{"formula": "amorphous Al2O3 on amorphous InGaZn4O7", "case": "O vacancy with 2 N in place of 2 O beside it (charge +2; 1.2 Å into the amorphous Al2O3 from the interface; nearest its centre are Al at 1.3 Å, N at 1.6 Å and N at 1.8 Å) in a stack", "xc": "PBEsol on HSE06 geometries", "remark": "atoms' shifts narrowly missed their lab check; one small model of the interface; includes a wider rearrangement of the stack", "defect-induced initial-state Al 2p CLS of a single atom at 1.3 Å from the centre of the defect [eV]": 0.33, "defect-induced initial-state Zn 2p CLS of a single atom at 2.3 Å from the centre of the defect [eV]": 0.13, "defect-induced initial-state O 1s CLS of a single atom at 2.4 Å from the centre of the defect [eV]": 1.02, "defect-induced initial-state Ga 2p CLS of a single atom at 2.4 Å from the centre of the defect [eV]": -0.46, "defect-induced initial-state Zn 2p CLS of a single atom at 2.7 Å from the centre of the defect [eV]": 1.22, "defect-induced initial-state O 1s CLS of a single atom at 2.7 Å from the centre of the defect [eV]": 1.67}